| Compound | Symmetry | Case | Method | Remark | Gallium-69 contact hyperfine constant [MHz] | b(⁶⁹Ga) (axial hf term, A∥ = a + 2b) [MHz] |
|---|---|---|---|---|---|---|
| beta-gallia | #12 | beryllium-for-gallium substitution paired with a missing oxygen atom (Be_{Ga}–v_{O}), charge 0, spin 1/2, on the Ga site with 4 O at a mean 1.84 Å and the O site with 3 Ga at a mean 1.91 Å, about Cs symmetry, nucleus: Ga with 4 O at 1.83 to 1.88 Å, 3.42 Å from the atom with the most spin | r2SCAN on HSE06 geometries | this charge is never the stable one; the isotropic part lacks core polarization; in a test radical the isotropic part was over 25% off the all-electron value | 163 | 4.24 |
| hexagonal gallium mononitride | - | calcium-for-gallium substitution paired with a manganese-for-gallium substitution (Ca_{Ga}–Mn_{Ga}), charge -1, spin 2, about Cs symmetry, nucleus: Ga with 4 N at 1.94 to 1.95 Å, 3.12 Å from the atom with the most spin, mean of 2 alike | r2SCAN on HSE06 geometries | the isotropic part lacks core polarization; in a test radical the isotropic part was over 25% off the all-electron value | 11.1 | 0.67 |
| ZB gallium monoarsenide | - | boron-for-gallium substitution paired with a missing gallium atom (B_{Ga}–v_{Ga}), charge -2, spin 1/2, about Cs symmetry, nucleus: Ga with 4 As at 2.44 to 2.50 Å, 2.5 Å from the atom with the most spin, mean of 2 alike | PBEsol on HSE06 geometries | the isotropic part lacks core polarization | -18.5 | 3.18 |
| zinc-blende GaP | F-43m | P on Ga's site, charge -1, spin 1/2, about C3v symmetry, nucleus: Ga with 4 P at 2.36 Å, 7.77 Å from the atom with the most spin, mean of 6 alike | hybrid DFT (HSE06) | the isotropic part lacks core polarization | 44.7 | 1.08 |